Task: estimate the r2SCAN result for an O atom (bonded to 1 In, 1 Ga and 1 Zn; 2.97 Å from the defect) at an O vacancy (charge 0; the missing O was bonded to 1 In and 2 Ga; nearest metals In at 1.6 Å, Ga at 1.6 Å, Ga at 2.5 Å, Ga at 3.3 Å and Ga at 3.6 Å) in amorphous InGaZnO4 of low density (4.75 g/cm³) (remark: such values missed their lab check; a learned potential made the glass; includes a lasting rearrangement of the glass).
Answer: quadrupole coupling C_Q of ¹⁷O 4.83 MHz and field-gradient asymmetry η 0.74